Calculated properties

A 2D form of SnSTe was studied in LDA (remark: doubtful), where its work function Φ equals 5.71 eV. Within r²SCAN+D3(BJ), a 2D form of TiSe$_2$ (bilayer, 0° twist, Se atop Se) (remark: doubtful) is found to have a work function Φ of 5.43 eV. Within LDA, a 2D form of Pt$_3$Se$_4$Te$_2$ (two monolayers in the same orientation, selenium above platinum) (remark: doubtful) is found to have a work function Φ of 5.53 eV. A 2D form of TiSSe was studied in LDA (remark: doubtful), where its work function Φ equals 5.70 eV. Within PBE+rVV10L, a sheet of HfSeTe (two layers, turned 180°, Te over Te) (remark: doubtful) is found to have a work function Φ of 4.85 eV. A sheet of SnSeTe (two layers, parallel, Te over Se) was studied in PBE+D3(BJ) (remark: doubtful), where its work function Φ equals 5.28 eV. Within SCAN, a 2D form of C (bilayer, 0° twist, C atop C) (remark: doubtful) is found to have a work function Φ of 4.31 eV. A sheet of VAsBr (two layers, parallel, As over Br) was studied in LDA (remark: doubtful), where its work function Φ equals 4.39 eV. A 2D form of TaS$_2$ (bilayer, 0° twist, S atop S) was studied in r²SCAN+D3(BJ), where its work function Φ equals 5.12 eV. A 2D form of B$_2$S$_2$Te (bilayer, 0° twist, S atop S) was studied in PBE+D3(BJ), where its work function Φ equals 3.68 eV. A sheet of PtNiSe2 (two layers, turned 180°, Se over Se) was studied in PBE+D3(BJ) (remark: doubtful), where its work function Φ equals 5.09 eV. A 2D form of TaSTe (180°-twisted bilayer, S-on-Te stacking) was studied in PBE+D3(BJ) (remark: doubtful), where its work function Φ equals 4.14 eV.